crystal & symmetry & system & functional & result \\
\hline
cubic scandium dodecaboride & - & B 1s core-level photoemission, reference: ZrB2, in space group 191 & DFT (r2SCAN) & Fermi-level-referenced binding energy (BE) 187.01 eV; core-level ΔEb -0.89 eV; core-level shift in the initial-state approximation -1.01 eV; screening contribution to ΔEB 0.11 eV \\
Ti2Sn & P63/mmc & Ti 2p core level, reference: titanium, in space group 194 & DFT (r2SCAN) & Fermi-level-referenced binding energy (BE) 453.85 eV; core-level ΔEb 0.05 eV; core-level shift in the initial-state approximation 0.07 eV; screening contribution to ΔEB -0.01 eV \\
tetragonal W₂B (tungsten hemiboride) & I4/mcm & B 1s core-level photoemission & hybrid DFT (HSE06) & Fermi-level-referenced binding energy (BE) 188.47 eV \\
tetragonal CaPd₂P₂ & I4/mmm & P 2p core-level photoemission, reference: CoP, in space group 62 & DFT (r2SCAN) & Fermi-level-referenced binding energy (BE) 129.15 eV; core-level ΔEb -0.35 eV; core-level shift in the initial-state approximation -0.33 eV; screening contribution to ΔEB -0.02 eV \\